| crystal | symmetry | method | ΔH_mix relative to CoB (Cmcm) and NiB (Cmcm) [meV atom⁻¹] |
|---|---|---|---|
| B4CoNi3 | Cm | RPA@r²SCAN | -3.675 |